DFT results

Task: estimate the DFT (PBEsol) result for a substitutional chlorine impurity at the oxygen site (Cl_{O}) (4-fold site) in KNaTa2O6 (space group P4/mmm) (1/24 substitution).
Answer: lattice constant c 7.874 Å, mean distance from the doped site to its 2 nearest neighbours 2.394 Å and change in volume per atom 2.080 %

Q: What does r2SCAN+D3(BJ) give for a sheet of gallium(II) sulfide (space group R-3m) (N = 2 layers)?
A: The cleavage energy is 0.27 J/m2.

Task: estimate the HSE06@PBE result for the (010) facet of SnSi2Ge3 (space group Imm2) (hydrogen-terminated film, 12.0 Å thick).
Answer: ionization potential 4.46 eV

Q: What does PBEsol+D3(BJ) give for the (001) surface of CaI2 (space group Pnnm) (11.4 Å film)?
A: The ionization potential is 5.80 eV.

Task: estimate the DFT (PBEsol) result for GaAl5As6 (space group Pmm2).
Answer: lattice constant a 4.016 Å, lattice constant b 12.06 Å and lattice constant c 5.672 Å

Task: estimate the r2SCAN+D3(BJ) result for a neutral oxygen-site vacancy (V_{O}) (4-fold site) in gamma-HAlO2 (space group Cmc21) ((010) biaxial strain ε = +0.8%, 32-atom cell, relative to the pure elements) (remark: doubtful: it includes the strain energy of another functional's geometry).
Answer: formation energy 7.67 eV

Q: What does DFT (PBE) give for neutral antisite gallium on the aluminum sublattice (Ga_{Al}) (site 2 of 3) in GaAl3O6 (space group R3) (40-atom host supercell, chemical potentials taken from the elemental phases)?
A: The formation energy is 3.11 eV.

Q: What does PBE+D3(BJ) give for Cs3LaLu2S6 (space group C2/m) (remark: doubtful: it includes the strain energy of another functional's geometry)?
A: The energy of mixing from CsLuS2 and CsLaS2 in the R-3m structure is 11.46 meV/atom.

Task: estimate the r2SCAN meta-GGA result for Zn substituting for Ag (site 3 of 3) in Ag3Sb (space group Pmm2) (4.17% Zn).
Answer: density of states within about 0.4 eV of the Fermi level 0.281 states/eV per atom

Q: What does optB86b-vdW give for Mo2SSe3 (space group P21/m)?
A: The hole mass (harmonic mean over directions) is 0.922 m_e.

Task: estimate the DFT (PBE) result for neutral antisite phosphorus on the nickel sublattice (P_{Ni}) in NiSi3P4 (space group Fmm2) (+0.75% biaxial strain in the (110) plane, 32-atom supercell) (remark: doubtful).
Answer: net spin moment of the cell 0.241 μB and largest spin moment on one atom 0.075 μB

Task: estimate the optB86b-vdW result for a sheet of PbSnSe2Te (space group R3m) (1 layer) (remark: doubtful: it includes the strain energy of another functional's geometry).
Answer: formation energy -0.19 eV/atom

Q: What does DFT (PBE) give for the (110) facet of AgCuZn2 (space group P4/mmm) (film 6.4 angstroms in thickness) (remark: doubtful)?
A: The density of states within about 0.2 eV of the Fermi level is 0.386 states/eV per atom.

Q: What does PBE+D3(BJ) give for a sheet of SnCuO2 (space group P4mm) (4 layers) (remark: doubtful)?
A: The work function is 4.87 eV.

Q: What does DFT (PBE) give for neutral antisite hafnium on the lithium sublattice (Hf_{Li}) in LiHf2Rh4In (space group R-3m) (32 atoms/cell) (remark: doubtful)?
A: The density of states within about 0.4 eV of the Fermi level is 0.430 states/eV per atom.

Q: What does PBE+D3(BJ) give for a sheet of BiSbSeTe2 (space group Pm) (N = 2 layers) (remark: doubtful)?
A: The ionization potential is 4.80 eV.

Task: estimate the DFT (PBEsol) result for the (110) surface of HfZrZn (space group I4mm) (6.8 Å film).
Answer: work function 4.16 eV

Task: estimate the PBE+D4 result for a neutral lithium-site vacancy (V_{Li}) (site 3 of 4) in NaLiS2 (space group P3m1) (48-atom host supercell, chemical potentials taken from the elemental phases) (remark: doubtful: it includes the strain energy of another functional's geometry).
Answer: formation energy 2.46 eV

Task: estimate the DFT (PBE) result for Ba4SnPbO8 (space group P2/m).
Answer: hole mass (harmonic mean over directions) 1.759 m_e, shear modulus (Hill average) 32.86 GPa, Young's modulus (Hill average) 87.16 GPa, highest zone-centre vibration of the computed cell 526.2 cm⁻¹, energy of mixing from Ba2PbO4 and Ba2SnO4 in the Pbam structure 3.371 meV/atom and Poisson's ratio (Hill average) 0.326

Task: estimate the rigid-ion Morse (force field) result for the (001) facet of SnGe2O6 (space group C2/c) (film 5.3 angstroms in thickness).
Answer: surface energy 1.72 J/m2

Q: What does DFT (PBE) give for Pd6SiGe2 (space group P3)?
A: The calculated band gap is 0.00 eV.

Experimentally, LaCl3 (P63/m) has an electronic permittivity of 3.71 (hexagonal, single crystal, in the basal plane, IR reststrahlen reflection fit) and a refractive index of 1.9 (hexagonal).
Q: What does DFT (PBEsol) give for hexagonal lanthanum chloride (space group P63/m)?
A: The mean electronic relative permittivity is 3.921, the long-wavelength refractive index (mean over directions) is 1.980 and the birefringence (extraordinary less ordinary index) is 0.092.

Q: What does DFT (PBEsol) give for a substitutional silicon impurity at the aluminum site (Si_{Al}) in AlBN2 (space group P-4m2) (1/8 substitution)?
A: The substitution energy is 1.67 eV.

Q: What does r2SCAN meta-GGA give for Zn3Cd2S4Se (space group Cm)?
A: The calculated band gap is 1.86 eV.

Q: What does HSEsol give for Ge2Sb2Se2S3 (space group Cm) (remark: doubtful)?
A: The calculated band gap is 0.45 eV.

Q: What does MACE-MPA-0 (machine-learned potential) give for a neutral palladium-site vacancy (V_{Pd}) in C15 Laves phase BaPd2 (24-site supercell, μ_Ba at the Ba-rich limit)?
A: The formation energy is 0.60 eV.

Task: estimate the DFT (PBEsol) result for the (11-20) facet of InBP2 (space group R3m) (film 5.5 angstroms in thickness).
Answer: electron affinity 4.21 eV

When PbTe (Fm-3m) is measured, the ionisation energy is 5 eV (sum of gap and electron affinity).
Task: estimate the DFT-LDA result for the (001) facet of rock-salt lead telluride (space group Fm-3m) (film 12.9 angstroms in thickness).
Answer: ionization potential 4.75 eV

Task: estimate the DFT (PBE) result for a substitutional ruthenium impurity at the molybdenum site (Ru_{Mo}) (site 2 of 2) in δ-molybdenum mononitride (space group P63mc) (1/16 substitution).
Answer: density of states within about 0.4 eV of the Fermi level 0.404 states/eV per atom

Task: estimate the DFT (PBEsol) result for a neutral O vacancy in a sheet of H2CdO2 (35-atom cell, from the pure elements).
Answer: formation energy 3.20 eV

Task: estimate the AM05 result for a (111) film of CuNi3 (ca. 8 Å thick, outermost copper exchanged for platinum).
Answer: magnetic moment 0.47 μB/atom

Q: What does DFT (PBE) give for a neutral Ga vacancy (next to 1 As and 3 P) in CuPt-ordered Ga2PAs (space group R3m) (28-atom cell) (remark: doubtful: the moment doesn't fit the electron count, so bands are partly filled on this k-mesh)?
A: The net spin moment of the cell is 0.698 μB and the largest spin moment on one atom is 0.058 μB.